With r2SCAN meta-GGA, we obtain for Hf3 N8 Si3 (space group Imm2) (pressure: 16 GPa) a longest distance from Hf to its first shell of neighbours of 2.191 Å and a change in volume of -6.243 %.

With r2SCAN meta-GGA, we obtain for ordered HfW0.5Mo0.5N2 (space group C2/m) (pressure: 3 GPa) a longest distance from Hf to its first shell of neighbours of 2.255 Å and a change in volume of -0.944 %.

With PBE+D3(BJ), we obtain for HfZrS4 (space group C2/m) (-1% biaxial strain in the (100) plane) a longest distance from Hf to its first shell of neighbours of 2.531 Å and a strain normal to the (100) plane of 0.377 %.

Calculations on polar orthorhombic hafnium oxide (space group Pca21) (-0.5% [100] uniaxial strain) with DFT (PBE) yield a longest distance from Hf to its first shell of neighbours of 2.254 Å and a mean transverse strain of 0.113 %.

With DFT (PBE), we obtain for Hf2 Nb1 Sc1 (space group Pmm2) a longest distance from Hf to its first shell of neighbours of 3.277 Å.

Calculations on HfNbTi2Si4 (space group Pmmm) with DFT (PBEsol) yield a longest distance from Hf to its first shell of neighbours of 2.912 Å.

With DFT (PBE), we obtain for HfTi3O8 (space group Cm) (-1% biaxial strain in the (100) plane) a longest distance from Hf to its first shell of neighbours of 2.324 Å and a strain normal to the (100) plane of 0.990 %.

Calculations on HfSnTe2Se2 (space group C2) (+0.75% uniaxial strain along [100]) with r2SCAN meta-GGA yield a longest distance from Hf to its first shell of neighbours of 2.746 Å.

Calculations on ordered Hf0.6Ti0.4N (space group C2/m) (-1.5% (100) biaxial strain) with DFT (PBE) yield a longest distance from Hf to its first shell of neighbours of 2.252 Å and a strain normal to the (100) plane of 1.185 %.

With DFT (PBEsol), we obtain for C1 Hf1 N4 Zr4 (space group Imm2) a longest distance from Hf to its first shell of neighbours of 2.282 Å.

Calculations on ordered Hf0.5Ti0.5FeH (space group Amm2) (+0.8% (001) biaxial strain) with DFT (PBE) yield a longest distance from Hf to its first shell of neighbours of 2.363 Å and a strain normal to the (001) plane of -0.820 %.

With r2SCAN meta-GGA, we obtain for ordered Hf1.5Ti0.5NbN3 (space group C2/m) (+1.5% [001] uniaxial strain) a longest distance from Hf to its first shell of neighbours of 2.244 Å and a mean transverse strain of -0.399 %.